Al3ZnLaAs4O in P3m1
functional: DFT (PBEsol)
bulk modulus: 77 GPa